{"compound": "an extra Rh atom in amorphous HfO2", "system": "charge 0, mean over cells", "method": "DD-PBE0 on r²SCAN geometries", "remark": "not checked against measurements; a learned potential made the glass", "activation barrier for moving 10 Å from the ground-state site [eV]": 2.42}
{"compound": "third transition state in the aqueous cleavage of the Si-Si bond of Si(OH)-Si across the dimer of a nine-atom cage cut from Si(100) and capped with H (a cluster model of silicon) by HF", "system": "3 further explicit waters, etchant at 1 mol/L, associative path; at this point: 2 H transfers", "method": "B3LYP-D4/C-PCM", "Si–Si(leaving group) distance [Å]": 3.930, "magnitude of the imaginary frequency ν‡ [cm-1]": 967}
{"compound": "reaction GeCl3(NH2)(g) → GeCl3(g) + NH2(g)", "method": "PBE0-D3(BJ)//ωB97X-D3(BJ)", "remark": "not checked against measurements", "BDE at 0 K [eV]": 3.41}
{"compound": "HfO2 in the monoclinic P21/c phase, V substituting on 12.5% of cation sites and N on 6.25% of anion sites", "system": "stress-free, one quasi-random Hf28V4O60N4 cell", "method": "HSE06 on r²SCAN+rVV10 geometries", "remark": "not checked against measurements", "calculated bandgap (counting any defect levels) [eV]": 3.41}
{"compound": "diamond cubic Si", "space_group": "Fd-3m", "system": "Al on Si's site next to interstitial Fe, charge +1, spin 2, about Cs symmetry, nucleus: Fe with 1 Al at 2.45 Å and 9 Si at 2.47 to 2.90 Å, part of the defect and with the most spin", "method": "HSE06", "Voronoi spin population of the atom [electrons]": 3.160, "atomic s spin population ρs (PAW sphere) [electrons]": 0.018, "p contribution to the site's PAW-sphere spin magnetisation [electrons]": 0.016, "d-orbital spin population in the atom's PAW sphere [electrons]": 3.115}
{"compound": "amorphous oxide with a metal composition of In:Ga:Zn = 1:3:2", "system": "Zn atom (bonded to 4 O; 3.93 Å from the defect) at an O vacancy holding one H (charge +1; as H on metal; the missing O was bonded to 3 Ga and 1 Zn; nearest metals Ga at 1.8 Å, Ga at 2.2 Å, Ga at 2.3 Å, Zn at 2.3 Å and Ga at 2.9 Å)", "method": "LAK on r²SCAN geometries", "remark": "such values missed their lab check; a learned potential made the glass", "C_Q(⁶⁷Zn) [MHz]": 24.8}
{"compound": "anatase TiO2", "space_group": "I41/amd", "system": "Bi_Ti defect, in its lowest form at each charge", "method": "r2SCAN", "remark": "not checked against measurements", "ε(+/-) − Ev [eV]": 1.90, "dε(+1/-1)/dP, referenced to the VBM [meV/GPa]": 24, "linear pressure coefficient of E_CBM − ε(+1/-1) [meV/GPa]": -27}
{"compound": "an extra Sb atom in organosilicate glass (SiCOH) with two methyl groups to three Si", "system": "charge 0, mean over cells", "method": "r2SCAN", "remark": "the glass is a bond-switching model", "Bader net charge qB of Sb at the initial site of the migration path [e]": 0.43, "M_tot (initial state of migration) [μ_B]": 1, "closest-atom distance from Sb at the starting site for migration [Å]": 2.06, "initial-state strain energy of the glass matrix for migration [eV]": 4.37}
{"compound": "BH3 on Ru(0001) with every fcc hollow filled by H", "system": "coverage 0.99 per nm², intact", "method": "RPBE", "remark": "not checked against measurements; counts from the monomer, though the vapour can be largely dimers; a bond of the surface opens", "E_ads (negative for stable adsorption) [eV]": -1.02}
{"compound": "AlHF2* → AlF2* + H* on the Al-terminated Al3Ta(110) surface", "method": "harmonic transition-state theory on r²SCAN+rVV10//rev-vdW-DF2", "remark": "the same calculation in rev-vdW-DF2 missed its lab check on barriers", "log10 of the forward rate coefficient in s⁻¹ at 200 °C": 5.3, "log10 of the forward rate coefficient in s⁻¹ at 300 °C": 6.8, "log10 of the forward rate coefficient in s⁻¹ at 400 °C": 7.9, "common logarithm of the reaction probability per molecule striking the surface from the gas at 300 °C": 0.0}
{"compound": "amorphous Al2O3 on an amorphous InGaZn4O7 substrate", "system": "model's only Zn atom bonded to three O in the amorphous InGaZn4O7 in a stack", "method": "PBEsol on HSE06 geometries", "remark": "atoms' shifts narrowly missed their lab check; one small model of the interface", "initial-state Zn 2p core-level shift relative to the mean line inside amorphous InGaZn4O7 [eV]": 0.87}
{"compound": "CH3C(CH)OH* → CH3C(C)OH* + H* on Ru/Si-terminated RuSi(110) with the CsCl structure", "method": "RPBE//rev-vdW-DF2", "Ea from the adsorbed reactant [eV]": 0.24}